Simulation summary

Formula; Space group; Case; Theory; Remark; Result
4H-carborundum; -; complex formed by the silicon vacancy and a titanium dopant on a silicon site, hk configuration on Si sites, total magnetic moment 3 μ_B for q = -1 and 2 μ_B for q = -2; HSE06; "the same atoms are lower as another defect; the spin is unsure"; "transition level above valence band (-1/-2) 2.14 eV; transition level below conduction band (-1/-2) 1.00 eV"
hafnium(IV) oxide (HfO2); Pca21, no. 29; complex formed by a titanium dopant on a hafnium site and a magnesium dopant on a hafnium site, most stable configuration of each charge state; DD-r2SCAN; "the pair may not be bound; its two charges lie on unlike sites or axes; not checked against measurements"; "transition level above valence band (-2/-3) 4.55 eV; pressure coefficient of the transition level's height above the valence band (-2/-3) 29 meV/GPa; pressure coefficient of the transition level's depth below the conduction band (-2/-3) -18 meV/GPa"
HfZrO4; P-1; interstitial Pt, an ordered alloy; G₀W₀@r2SCAN + r2SCAN relaxation energies; "a lower state may be missing; spin-orbit coupling matters here, and is left out; less sure for a partly filled d or f shell; the host's gap may be too narrow; not converged with the cell's size; not checked against measurements"; "transition level above valence band (+2/0) 3.36 eV; transition level above valence band (0/-2) 4.45 eV"